Calculated properties

wurtzite InP, Hg-on-In substitution (HgIn), 1 in 24 by LDA (remark: doubtful: it includes the strain energy of another functional's geometry) → substitution energy 1.3 eV
MgBaTe2O7 [Ama2] by evGW0@r2SCAN → computed largest E_g near the Fermi energy 4.856 eV, computed E_gap (HOMO-LUMO) 4.856 eV
Pd3PtCa2Si4 [C222], Ge-on-Si substitution (GeSi) (site 3 of 3), 1 in 12 by PET-OMAD-S (machine-learned potential) → substitution energy 0.3 eV
Zn2YbAs2(11-20) surface [P-3m1], 8.3 Å film by GGA-PBEsol → ionization potential (IP) 3.5 eV